First-principles data

At the DFT (PBE) level, ScInN2 (P3m1) ((0001) plane strained biaxially by -1%) shows a theoretical smallest direct gap of 1.389 eV.
At the DFT (PBEsol) level, CdHgZn2S4 (P3m1) (+1.2% biaxial strain in the (0001) plane) shows a strain energy Es of 1.973 meV per atom and an average in-plane normal stress (+ tensile, − compressive) of 1.308 GPa.
At the MACE-MPA-0 (machine-learned potential) level, ZnIn2GeO6 (I4/m) shows a formation energy from the elements of -1.5 eV atom⁻¹.
According to DFT (PBE), Cd3ZnSe4 (Cm) has an electron effective mass of 0.06 m_e.